First-principles data

crystal; system; theory; remark; result
Al_Hf substitutional defect in the Ti₃AlC(001)/m-HfO₂(001)/Ti₃AlC(001) heterostructure; in m-HfO₂, 5.2 Å from the outermost atomic plane of the electrode at interface 1, coordinated by 7 O, 7.5×10¹³ cm⁻²; r²SCAN; "one site in one model; not checked against measurements"; E_f(E_F = electrode Fermi level) vs. fcc Al and hcp Hf 1.41 eV
interstitial O in a stack of amorphous Ta₂O₅ sandwiched between TiN(001) electrodes; 1.9 Å from the terminating plane of the electrode at interface 2, density per area 8.6×10¹³ cm⁻²; GGA-PBEsol; "one site in one model; not checked against measurements"; defect formation energy at the electrode Fermi level, referenced to O₂ molecules -2.68 eV